Computed values

HSE06 predicts that Sc₄Ir₃Ag in R3̄m (remark: doubtful: it includes the strain energy of another functional's geometry) has a formation energy per atom of -0.98 eV/atom.
r2SCAN gives Ba₃Rh in Cmcm a formation energy per atom of -0.16 eV/atom.
r2SCAN-L gives PtCu2Al2 in P3m1 (remark: doubtful: it includes the strain energy of another functional's geometry) a formation energy per atom of -0.44 eV/atom.
r2SCAN-L predicts that ZrTiAs in I4/mmm (remark: doubtful: it includes the strain energy of another functional's geometry) has a formation energy per atom of -1.00 eV/atom.
LDA predicts that Ag₆BiSbS₄Se₄ in P1 (remark: doubtful: it includes the strain energy of another functional's geometry) has a formation energy per atom of -0.01 eV/atom.
PBEsol predicts that LaAuPt₂ in Cmcm has a formation energy per atom of -0.67 eV/atom.
HSE06 gives TaWGe in P6̄2m (remark: doubtful: it includes the strain energy of another functional's geometry) a formation energy per atom of -0.21 eV/atom.
WC predicts that Cu₃AuLi₁₆ in I4/m (remark: doubtful: it includes the strain energy of another functional's geometry) has a formation energy per atom of -0.03 eV/atom.
PET-OMAD-S (machine-learned potential) predicts that Ba₅Se₂S₂Te in Cm has a formation energy per atom of -1.98 eV/atom.
PET-OMat-S (machine-learned potential) predicts that CoNiSi₄ in Pmmn has a formation energy per atom of -0.43 eV/atom.
HSE06 gives Hf₄TiV₂N₇ in R3m (remark: not the ground state; doubtful) a formation energy per atom of -1.52 eV/atom.
OFR2 gives Be₂GeSiAs₂P₂ in P1 a formation energy per atom of -0.29 eV/atom.
HSE06 predicts that Au₄InSn₂Sb in Pmm2 has a formation energy per atom of -0.09 eV/atom.
PBEsol gives wurtz-stannite Ag₂HgGeS₄ a formation energy per atom of -0.25 eV/atom.
r2SCAN gives Cu₃AgHg₂Si₂S₈ in P1 a formation energy per atom of -0.48 eV/atom.
WC predicts that Y₃Ga₂Ge₂ in C2/m has a formation energy per atom of -0.83 eV/atom.
r2SCAN gives Sn5GeSi6C4 in Fmm2 a formation energy per atom of 0.58 eV/atom.
SCAN+rVV10 gives a sheet of Sn2SSe3 in P-1 (1 layer) (remark: doubtful: it includes the strain energy of another functional's geometry) a formation energy per atom of -0.33 eV/atom.
r2SCAN gives Al₅N₄P in Imm2 a formation energy per atom of -1.31 eV/atom.
LAK gives Ta₂MoAl₈Ni in P3m1 (remark: doubtful: it includes the strain energy of another functional's geometry) a formation energy per atom of -0.32 eV/atom.
r2SCAN predicts that Cs₂InCrI₆ in Fm3̄m (remark: not the ground state) has a formation energy per atom of -1.23 eV/atom.
PET-OMAD-S (machine-learned potential) gives Mg2YPd4Al in R-3m a formation energy per atom of -0.79 eV/atom.
PBEsol gives HfPtNiIn in F4̄3m a formation energy per atom of -0.63 eV/atom.
PBEsol gives CdPb₅S₆ in C2/m a formation energy per atom of -0.55 eV/atom.